DFT results

optB86b-vdW run on CrRuPd6 in P4/mmm (remark: doubtful) finished: net moment = 0.58 μB/atom
PET-OMat-S (machine-learned potential) run on Hg2PdNi in P4/mmm finished: energy of formation = 0.06 eV/atom